Simulation summary

Positive charge carriers (holes) in orthoenstatite magnesium metasilicate was studied in hybrid DFT (HSE06) (remark: The holes are so heavy that they may hop rather than move in bands, which the calculation assumes), where its Seebeck coefficient α for a doping density of 1e+18/cm³ at 600 K equals 773 μV K⁻¹, its Seebeck coefficient α for a doping density of 1e+19/cm³ at 600 K equals 574 μV K⁻¹, its Seebeck coefficient α for a doping density of 1e+20/cm³ at 600 K equals 376 μV K⁻¹ and its Seebeck coefficient α for a doping density of 1e+21/cm³ at 600 K equals 175 μV K⁻¹.
Within HSE06 + spin-orbit coupling, conduction electrons in Ba5Sb2OSe [P4/mmm] is found to have a Seebeck coefficient α for a doping density of 1e+18/cm³ at 600 K of -440 μV K⁻¹, a Seebeck coefficient α for a doping density of 1e+19/cm³ at 600 K of -248 μV K⁻¹ and a Seebeck coefficient α for a doping density of 1e+20/cm³ at 600 K of -97 μV K⁻¹.
Within HSE06 + spin-orbit coupling, positive charge carriers (holes) in Cu2MgSiSe4 [I-42m] is found to have a Seebeck coefficient α for a doping density of 1e+18/cm³ at 600 K of 649 μV K⁻¹, a Seebeck coefficient α for a doping density of 1e+19/cm³ at 600 K of 452 μV K⁻¹, a Seebeck coefficient α for a doping density of 1e+20/cm³ at 600 K of 266 μV K⁻¹ and a Seebeck coefficient α for a doping density of 1e+21/cm³ at 600 K of 130 μV K⁻¹.
Within r2SCAN + spin-orbit coupling, positive charge carriers (holes) in Ca12Al14O33 (C12A7) [I-4] (remark: The holes are so heavy that they may hop rather than move in bands, which the calculation assumes) is found to have a Seebeck coefficient α for a doping density of 1e+21/cm³ at 600 K of 114 μV K⁻¹.
Electrons in MgP4O11 [P21/c] was studied in HSE06 + spin-orbit coupling, where its Seebeck coefficient α for a doping density of 1e+18/cm³ at 600 K equals -507 μV K⁻¹, its Seebeck coefficient α for a doping density of 1e+19/cm³ at 600 K equals -311 μV K⁻¹ and its Seebeck coefficient α for a doping density of 1e+20/cm³ at 600 K equals -133 μV K⁻¹.
Within HSE06 + spin-orbit coupling, positive charge carriers (holes) in hexagonal Cs2NaGaF6 (remark: The holes are so heavy that they may hop rather than move in bands, which the calculation assumes) is found to have a Seebeck coefficient α for a doping density of 1e+18/cm³ at 600 K of 885 μV K⁻¹, a Seebeck coefficient α for a doping density of 1e+19/cm³ at 600 K of 687 μV K⁻¹, a Seebeck coefficient α for a doping density of 1e+20/cm³ at 600 K of 488 μV K⁻¹ and a Seebeck coefficient α for a doping density of 1e+21/cm³ at 600 K of 293 μV K⁻¹.
Electrons in LaCuSi [P63/mmc] was studied in r2SCAN + spin-orbit coupling (remark: The undoped crystal's own electrons and holes change the coefficient by 10 μV/K or more up to 10²¹ per cm³ at 300 K, up to 10²¹ at 600 K and up to 10²¹ at 900 K, and the second set's often at heavier doping and lower temperature too. Those values hang on the overlap, and on giving electrons and holes the same relaxation time. r2SCAN can close a real gap. HSE06 gives these bands no gap), where its Seebeck coefficient α for a doping density of 1e+18/cm³ at 600 K equals -15 μV K⁻¹ and its Seebeck coefficient α for a doping density of 1e+19/cm³ at 600 K equals -15 μV K⁻¹.
Within HSE06 + spin-orbit coupling, conduction electrons in TiFe4Si3 [P4/mmm] is found to have a Seebeck coefficient α for a doping density of 1e+18/cm³ at 600 K of -836 μV K⁻¹, a Seebeck coefficient α for a doping density of 1e+19/cm³ at 600 K of -638 μV K⁻¹, a Seebeck coefficient α for a doping density of 1e+20/cm³ at 600 K of -441 μV K⁻¹ and a Seebeck coefficient α for a doping density of 1e+21/cm³ at 600 K of -251 μV K⁻¹.